Computed values

When gaseous [(CuCl)2]⁺ (doublet, cation of: copper monochloride dimer) is calculated with ωB97X-D3(BJ), the Cu-Cu distance is 2.669 Å and the shortest Cu-Cl distance is 2.192 Å.
When gaseous [(CuF)2]⁺ (doublet, cation of: copper monofluoride dimer) is calculated with ωB97X-D3(BJ), the Cu-Cu distance is 3.753 Å and the shortest Cu-F distance is 1.696 Å.